First-principles data

* H interstitial in amorphous InGaZnO₄ (cooling rate 270 K/ps), charge state +1, hydroxyl group, bonds O–Ga 1.89 Å, O–Zn 2.00 Å, O–In 2.48 Å, nearest H···O contact 1.56 Å: DFT-r2SCAN (remark: a learned potential made the glass; this method's wavenumbers just missed their lab check) harmonic O-H stretch wavenumber 2689 cm-1, O-H bond length 1.017 Å, Bader charge of H 0.63 e